Simulation summary

antipolar orthorhombic (Pbca) ZrO2 doped with 3.12 cat.% Sr, charge-compensated by oxygen vacancies on 1.56% of the O sites, Zr31SrO63 SQS supercell, one configuration, matched to the polar phase's (001) plane at -1% biaxial strain, own lowest-energy orientation by r²SCAN+rVV10 → average Bader charge per Sr atom 1.59 e, average Bader charge per Zr atom 2.68 e, average Bader charge per O atom -1.35 e
a-InGaO (In:Ga = 1:2), O atom (bonded to 3 Ga; 3.50 Å from the defect) at interstitial H (charge -1; as a hydroxyl; nearest metals In at 2.6 Å, In at 2.8 Å, Ga at 2.9 Å, Ga at 3.0 Å and Ga at 3.4 Å) by LAK on r²SCAN geometries (remark: such values missed their lab check; a learned potential made the glass; metals trap two of the electrons, and in HSE06 such forms are almost never as stable as charge +1) → NQCC C_Q for ¹⁷O 5.81 MHz
amorphous multicomponent oxide with In, Ga and Zn cations in a mole ratio of 2:3:1, O atom (bonded to 2 Ga and 1 Zn; 2.57 Å from the defect) at an O vacancy holding one H (charge -1; as H on metal; the missing O was bonded to 1 In, 2 Ga and 1 Zn; nearest metals Zn at 1.5 Å, Ga at 1.8 Å, Ga at 2.1 Å, Zn at 2.6 Å and In at 3.6 Å) by LAK on r²SCAN geometries (remark: such values missed their lab check; a learned potential made the glass; metals trap two of the electrons, and in HSE06 such forms are almost never as stable as charge +1; the sign means little, as η is near 1) → NQCC C_Q for ¹⁷O 2.99 MHz
antipolar orthorhombic (Pbca) ZrO2 with Si on 6.25% of the cation sites and uncompensated vacancies on 3.12% of the O sites, stress-free, one quasi-random Zr30Si2O62 cell by r²SCAN+rVV10 → average Bader charge per Si atom 2.09 e, average Bader charge per Zr atom 2.67 e, average Bader charge per O atom -1.36 e
4H-SiC, Y on the Si site, 4H polytype, charge 0, spin 1/2, on the quasi-cubic site of Si, about Cs symmetry, nucleus: C with 4 Si at 1.91 to 1.95 Å and 1 Y at 2.91 Å, 3.2 Å from the atom with the most spin by r²SCAN on HSE06 geometries → integrated spin magnetization in the atom's Voronoi volume 0.029 electrons
gas-phase dissociative ionization e⁻ + SnMe2I → SnMeI + CH3⁺ + 2 e⁻ by B2GP-PLYP-D3(BJ)//ωB97X-D3(BJ) (remark: not checked against measurements) → thermochemical threshold at 0 K 11.08 eV
F at the Σ13 (510)[001] symmetric tilt grain boundary in bcc Mo, one impurity atom per 0.76 nm² by PBEsol (remark: only its sign in r2SCAN was checked against measurements) → free-surface minus interface segregation energy per solute atom (Rice-Wang, negative = embrittling), with the solute at its as-cleaved surface site -2.78 eV
molecule of O2 occupying an interstice in an amorphous oxide of In and Zn in the atomic ratio 1:3, at a site beside a void where it rests at charge 0 as a triplet O2 molecule, with O bonded to Zn at 2.23 Å, and O bonded to In at 2.48 Å by DD-PBE0 (remark: a learned potential made the glass; not checked against measurements, and a related check on crystals missed; one site in one model) → (0/2-) CTL below the CBM 0.99 eV, (0/-) CTL below the CBM 1.52 eV, (-/2-) CTL below the CBM 0.47 eV
Cu2GeS3 (space group Imm2), a < c < b by r²SCAN → lattice parameter a 3.749 Å, lattice parameter b 11.103 Å, unit cell dimension c 5.275 Å
a-Ta2O5 slab with 4.7 surface OH per nm², reaction O-[C4H12NSi]* + Ru(EtCp)2 → O-Ru(EtCp)* + [C4H12NSi]EtCp (Ru(EtCp)2 = bis(ethylcyclopentadienyl)ruthenium) at a full inhibitor layer of bis(dimethylamino)dimethylsilane (bound by SiMe2(NMe2)2 + H* → SiC4H12N* + C2H7N; 3.1 per nm²), less one molecule per cell,, 1.27 nm² of surface per supercell by optB88-vdW//r²SCAN+rVV10 (remark: not checked against measurements; from a constrained structure, not a true saddle; one patch of a glass that a learned potential made; the slab has a lower form) → TS energy relative to separated reactants 3.90 eV, activation energy from the adsorbed state 4.88 eV
the gas-phase reaction PtF4 → PtF3 + F by a collision-limit estimate on r²SCAN-D4//PBE0-D3(BJ) (remark: not checked against measurements; spin-orbit coupling is treated only roughly) → log10 of the upper-bound first-order rate constant (s⁻¹) in the high-pressure limit at 200 °C -19.4, log10 of the upper-bound first-order rate constant (s⁻¹) in the high-pressure limit at 300 °C -13.0, log10 of the upper-bound first-order rate constant (s⁻¹) in the high-pressure limit at 400 °C -8.5
BCC W(110)/FCC Cu(111) contact with 15.1 × 10¹⁴ atoms/cm² of interfacial oxygen, listed bottom to top, common cell with 14:18 surface unit cells, peak strain 1.3%, successive crystals' close-packed directions rotated 6° by r²SCAN (remark: an idealized interface) → mean Bader charge of the interlayer's O atoms -1.16 e, shortest oxygen-copper distance 1.96 Å, shortest oxygen-tungsten distance 1.95 Å
Ni vacancy on Ni-terminated δ-Ni2Si(100), unreconstructed, termination with the lowest surface energy by r²SCAN + transition-state theory with r²SCAN vibrations (remark: this method missed its lab check on pure metals' adatoms) → log10[Dd (cm²/s)] along [010] at T = 300 °C -11.2, log10 surface mass diffusivity δD [cm³/s], stoichiometric crystal, [010] direction, 100 °C -27.1, log10 surface mass diffusivity δD [cm³/s], stoichiometric crystal, [010] direction, 300 °C -21.2, log10 surface mass diffusivity δD [cm³/s], stoichiometric crystal, [010] direction, 400 °C -19.6
amorphous HfO2 with 6.7 OH per nm², reaction [C2H3O2]* + HfCp2Cl2 → Cl* + [C2H3O2]Hf(C5H5)2Cl* (HfCp2Cl2 = dichlorobis(cyclopentadienyl)hafnium) at a full inhibitor layer of acetic acid (bound by AcOH + OH* → C2H3O2* + H2O; 6.7 per nm²), 1.19 nm² cell by optB88-vdW//r²SCAN+rVV10 (remark: not checked against measurements; in the adsorbed product the ligand only bridges to the surface; one patch of a glass that a learned potential made) → adsorbed-product state energy with respect to the isolated reactants 0.03 eV
Ce-doped polar orthorhombic ZrO2 (Pca2₁) with Ce on 6.25% of cation sites, (111) film with εxx = εyy = -2% in the film plane, one Zr30Ce2O64 SQS supercell, homogeneous reversal, former spacer layers carrying the polarization afterwards and former polar layers acting as spacers by LDA (remark: the same calculation in r2SCAN+rVV10 missed its lab check; real films switch at far lower fields) → ideal coercive field from the steepest point of the switching energy profile, forward 8.5 MV/cm, intrinsic coercive field from the maximum slope of the switching path, backward 8.5 MV/cm
N_O in amorphous In-Ga-Zn-O (In:Ga:Zn = 1:4:1), site-averaged, EF at the CBM, relative to ½N2 and ½O2 by DD-PBE0 (remark: a learned potential made the glass; not checked against measurements, and a related check on crystals missed; a single hole may be bound too weakly) → formation energy of the defect in the 0 charge state 4.65 eV
bare (111)-oriented rhodium surface, N atom (bonded to 2 C and Si, and to Rh of the surface; one of 2 alike) of intact adsorbed SiH(NMe2)3, surface coverage 1.01 nm⁻² by RPBE ΔSCF on r²SCAN+rVV10 geometries (remark: not checked against measurements; partly dissociated, with a bond stretched by over 18%; at best metastable, as a reacted form is lower) → chemical shift ΔEb of the N 1s core level, vacuum-referenced by adding the adsorbate-free surface's work function, relative to N bound to 2 C and Si in an isolated HSi(NMe2)3 molecule -0.47 eV
amorphous SiO2 surface with an F coverage of 4.1 nm⁻², etch step (*O)2SiF2 + F(g) → (*O)SiF3 + *O• (F• breaking the Si-O back bond, from the Si side), one Si at the site coordinated before the step to F at 1.56 and 1.58 Å and O at 1.60 and 1.61 Å, 1.45 nm² simulation cell by rev-vdW-DF2//r²SCAN+rVV10 (remark: r2SCAN+rVV10 missed its lab check on barriers; one patch of a glass that a learned potential made; one site of one small amorphous model; semilocal DFT tends to lower or remove radicals' barriers; the saddle covers only a later part of the step; the saddle covers only part of the step; the surface is metastable, as it has a lower form) → reverse barrier 0.30 eV
free-standing (100) slab of antipolar orthorhombic (Pbca) Hf0.5Zr0.5O2 with 6 cation layers, 10.0 × 5.2 × 5.1 Å cell setting, Hf/Zr ordered in alternate layers, 1 O removed per 27 Å² of each surface and 2 F added per atom removed by r²SCAN+rVV10 (remark: not checked against measurements; the k-mesh can miss a band edge) → EA (bulk band edge, mean of both faces) 4.54 eV
reaction InH2(NH2)(g) + e⁻ → InH2(g) + NH2⁺(g) + 2e⁻ by r²SCAN-D4//ωB97X-D3(BJ) (remark: not checked against measurements) → thermochemical threshold at 0 K 14.16 eV
bare Ru(0001), band of the antisymmetric deformation of CH3 bonded to three Ru (the higher in wavenumber of 2 such; one mode per cell) at the reacting site before the step Me* + H* → CH4 (earlier: CH4 dissociates at a bond to H), 1.0 nm² cell by PBEsol (remark: such values missed their lab check in r2SCAN+rVV10) → harmonic normal-mode frequency 1267 cm⁻¹
reaction EtCpH* → (EtCp)* + H* on Si-terminated CoSi2(111), EtCpH: 1-ethylcyclopentadiene by optB88-vdW//rev-vdW-DF2 (remark: the same calculation in rev-vdW-DF2 missed its lab check) → activation barrier relative to the adsorbed reactant 0.74 eV, transition-state energy relative to the gas-phase reactant -0.34 eV
amorphous indium zinc oxide (5:1 In:Zn) with one O replaced by F, site: O, original coordination: 3 In (2.04, 2.06, 2.08 Å), Fermi level: CBM, reference states: ½F2 and ½O2 by DD-PBE0 (remark: a learned potential made the glass; not checked against measurements; one site in one model; a lower form of another sort isn't counted) → formation energy of the defect in the +1 charge state -1.29 eV
beta-Si3N4, O–C defect pair (O_i–C_N), charge +2, spin 1/2, on the N site with 3 Si at a mean 1.73 Å, about C1 symmetry, nucleus: Si with 3 N at 1.70 to 1.72 Å and 1 C at 1.85 Å, 1.85 Å from the atom with the most spin by DD-PBE0 on HSE06 geometries (remark: the isotropic part lacks core polarization) → Fermi-contact hyperfine coupling a for silicon-29 37.8 MHz, b(²⁹Si) (A∥ = a + 2b) 2.33 MHz
otherwise H-covered Si(001)-(2×1) with SB steps (rebonded), reaction SiH4(g) → SiH3* + H* (dissociative adsorption) at two neighbouring rebonded atoms at a step's foot (bare Ge and bare Ge), slab model with a 4.73 nm² lateral cell by transition-state theory on HSE06-D3(BJ)//r²SCAN+rVV10 (remark: r2SCAN+rVV10 missed its lab check on barriers) → log10 of the gas-surface reaction rate in s⁻¹ per free site at a reactant gas pressure of 1 Torr and 400 °C 4.9, log10 of the gas-surface reaction rate in s⁻¹ per free site at a reactant gas pressure of 1 Torr and 600 °C 4.6, log10 of the gas-surface reaction rate in s⁻¹ per free site at a reactant gas pressure of 1 Torr and 800 °C 4.4, log10 of the gas-surface reaction rate in s⁻¹ per free site at a reactant gas pressure of 1 Torr and 1000 °C 4.3, log10 k (s⁻¹) for barrier crossing from the adsorbed state, 400 °C 11.0, log10 k (s⁻¹) for barrier crossing from the adsorbed state, 600 °C 11.2
gaseous [BF3]2 by PBE0-D3(BJ) → B-F bond length (central atom to ligand) 1.309 Å, partial charge on the central B from IAO population analysis 1.06 e, Bader partial charge on the B centre 2.48 e, d(M···M), M = central atom 3.460 Å
Ge(001)-(2×1)-H surface, reaction SiH4(g) + H* → SiH3* + H2(g) (exchange with a surface group; the molecule's Si atom gives one of its own H atoms to the leaving group, and takes the surface's) at a surface Ge atom, slab model with a 2.56 nm² lateral cell by transition-state theory on ωB97M-V//r²SCAN+rVV10 with a CCSD(T) cluster correction (remark: not checked against measurements) → log10 of the gas-surface reaction rate in s⁻¹ per free site at a reactant gas pressure of 1 Torr and 300 °C -15.3, log10 of the gas-surface reaction rate in s⁻¹ per free site at a reactant gas pressure of 1 Torr and 400 °C -12.1, log10 of the gas-surface reaction rate in s⁻¹ per free site at a reactant gas pressure of 1 Torr and 500 °C -9.8, log10 k (s⁻¹) for barrier crossing from the adsorbed state, 300 °C -8.4, log10 k (s⁻¹) for barrier crossing from the adsorbed state, 400 °C -5.0, log10 k (s⁻¹) for barrier crossing from the adsorbed state, 500 °C -2.6
Ta (space group Im-3m), Si migration by the vacancy mechanism, path: the lowest for long-range travel, on Ta's site, paired with a vacancy of Ta by RPBE (remark: a rival form or path lies close; the same calculation in PBEsol missed its lab check) → ΔP_min, lowest principal value of the transition-state elastic dipole tensor less the orientational average of the ground-state one (P > 0 for expansion) -3.0 eV, ΔP2 (ΔP1 ≤ ΔP2 ≤ ΔP3), principal values of the saddle-point elastic dipole minus the orientation-averaged ground-state dipole, positive = expansive 2.2 eV, largest principal value of the saddle-point elastic dipole tensor relative to the orientationally averaged ground-state dipole tensor (positive for lattice expansion) 3.1 eV
dissociation of an isolated RuH3 molecule into RuH2 and H⁻ upon capture of a free electron by ωB97M-V//ωB97X-D3(BJ) (remark: not checked against measurements) → thermochemical threshold at 0 K 1.74 eV
TiN(111), with a full layer of O in the places of the next N, surface O atom (bonded to 3 Ti; level with the surface's top heavy atom; one of 12 alike) by r²SCAN on r²SCAN+rVV10 geometries (remark: an idealized termination) → ground-state q_Bader(O) -1.17 e, Bader charge of O with the core hole (hole charge included) -0.78 e
a-GaZnO (Ga:Zn = 2:1), Ga atom (bonded to 4 O; 3.14 Å from the defect) at an O vacancy (charge +2; the missing O was bonded to 3 Ga; nearest metals Ga at 2.0 Å, Ga at 2.2 Å, Ga at 2.4 Å, Zn at 3.1 Å and Ga at 3.1 Å) by r²SCAN (remark: such values missed their lab check; a learned potential made the glass) → ⁷¹Ga quadrupolar coupling constant C_Q 17.3 MHz, quadrupolar asymmetry parameter ηQ 0.33
a-GaZnO (Ga:Zn = 1:5), Zn atom (bonded to 3 O at 1.85 to 1.98 Å), pristine, quenched model 2 by r²SCAN (remark: such values missed their lab check; a learned potential made the glass) → C_Q(⁶⁷Zn) 49.5 MHz, quadrupolar asymmetry parameter ηQ 0.72